First-principles data

Task: estimate the r2SCAN result for ReSiO$_{4}$ (space group Cmcm).
Answer: volumetric mass density 6.83 g/cc, energy above the lowest-energy combination of other phases 283 meV per atom and cohesive energy of the solid 5.98 eV atom⁻¹